First-principles data

Task: estimate the r²SCAN result for a (0001)-oriented surface of CsTh2As2P (space group P-3m1, no. 164) (same facet, different termination) (remark: may be polar).
Answer: surface energy 0.81 J/m2

Task: estimate the GGA-PBEsol result for a (101)-oriented surface of Ti2Fe4GeSi (space group P4/mmm, no. 123) (spin-unpolarized) (remark: may be polar).
Answer: surface energy 3.28 J/m2

Q: What does r2SCAN+rVV10 give for a (21-34)-oriented surface of HgCd6Te7 (space group R3, no. 146)?
A: The surface energy is 0.36 J/m2.

Task: estimate the r²SCAN result for a (031)-oriented surface of Hf3Ir2CuInSb2 (space group Imm2, no. 44) (remark: may be polar).
Answer: surface energy 1.72 J/m2

Task: estimate the r²SCAN result for a (210)-oriented surface of Pt2Zn (space group Pnma, no. 62).
Answer: surface energy 1.53 J/m2

Q: What does r²SCAN give for a (110)-oriented surface of AlB2P3 (space group Cc, no. 9) (remark: may be polar)?
A: The surface energy is 1.33 J/m2.

Task: estimate the r2SCAN+rVV10 result for a (10-2)-oriented surface of Rb4Ag2H3I4F5 (space group P1, no. 1).
Answer: surface energy 0.25 J/m2

Q: What does r²SCAN give for a (10-10)-oriented surface of Fe7Co2 (space group P-3m1, no. 164)?
A: The surface energy is 2.77 J/m2.

Q: What does r²SCAN give for a (010)-oriented surface of Cs2Zn3S4 (space group Ibam, no. 72)?
A: The surface energy is 0.33 J/m2.

Task: estimate the r²SCAN result for a (21-30)-oriented surface of Zr2Nb2Mn3Fe3Si2 (space group P-6m2, no. 187).
Answer: surface energy 2.28 J/m2

Task: estimate the r²SCAN result for a (101)-oriented surface of Mg3Zn16AlO(OH)20F19 (space group P1, no. 1).
Answer: surface energy 0.71 J/m2

Task: estimate the r²SCAN result for a (11-20)-oriented surface of MoO3 (space group P63/m, no. 176).
Answer: surface energy 0.31 J/m2

Q: What does r2SCAN+rVV10 give for the (100) surface of Gd3NSe3 (space group Pnma)?
A: The surface energy is 0.52 J/m2.

Task: estimate the r²SCAN result for a (001)-oriented surface of SnTaO3 (space group C2, no. 5).
Answer: surface energy 0.46 J/m2

Task: estimate the GGA-PBEsol result for a (221)-oriented surface of Sc8Ag4Ga3Sn (space group Pm-3m, no. 221).
Answer: surface energy 1.43 J/m2

Q: What does r²SCAN give for the (010) surface of Y2WO6 (space group P212121)?
A: The surface energy is 1.09 J/m2.

Q: What does GGA-PBEsol give for a (10-10)-oriented surface of Cu3Ta7O19 (space group P63/m, no. 176) (remark: may be polar)?
A: The surface energy is 1.09 J/m2.

Q: What does r²SCAN give for the (0001) surface of ZrSnO3 (space group R-3)?
A: The surface energy is 0.03 J/m2.

Q: What does r²SCAN give for a (10-12)-oriented surface of BaCuSb (space group P63/mmc, no. 194)?
A: The surface energy is 0.63 J/m2.

Q: What does r2SCAN+rVV10 give for the (015) surface of ZnGaSnAs3 (space group Imm2)?
A: The surface energy is 0.79 J/m2.

Task: estimate the r²SCAN result for a (40-1)-oriented surface of Li2SrBr4 (space group C2/m, no. 12).
Answer: surface energy 0.20 J/m2

Q: What does r²SCAN give for a (010)-oriented surface of Cu2SiSe2S (space group Cc, no. 9)?
A: The surface energy is 0.38 J/m2.

Task: estimate the r²SCAN result for a (01-11)-oriented surface of ScMo3 (space group P3m1, no. 156).
Answer: surface energy 2.42 J/m2

Q: What does r²SCAN give for a (001)-oriented surface of Ag2HgSiSeS3 (space group Cm, no. 8) (remark: may be polar)?
A: The surface energy is 0.90 J/m2.

Q: What does r²SCAN give for a (001)-oriented surface of B2AsP (space group P-4m2, no. 115) (remark: may be polar)?
A: The surface energy is 1.88 J/m2.

Q: What does r²SCAN give for a (221)-oriented surface of NiZnAs (space group P-43m, no. 215) (spin-unpolarized)?
A: The surface energy is 1.02 J/m2.

Q: What does r²SCAN give for the (211) surface of Pd2MnIn (space group Fm-3m)?
A: The surface energy is 1.37 J/m2.

Task: estimate the r2SCAN+rVV10 result for a (401)-oriented surface of Ho3Er3Ta4B20 (space group Cmmm, no. 65).
Answer: surface energy 2.98 J/m2

Q: What does r²SCAN give for a (001)-oriented surface of Cs2UO4 (space group I4/mmm, no. 139)?
A: The surface energy is 0.10 J/m2.

Q: What does GGA-PBEsol give for a (001)-oriented surface of CsSc2OTe2 (space group P4/mmm, no. 123)?
A: The surface energy is 0.24 J/m2.

Task: estimate the r²SCAN result for a (111)-oriented surface of NiZnSb (space group F-43m, no. 216) (spin-unpolarized).
Answer: surface energy 0.97 J/m2

Q: What does r2SCAN+rVV10 give for the (116) surface of AcCuSb2 (space group I4/mmm)?
A: The surface energy is 0.95 J/m2.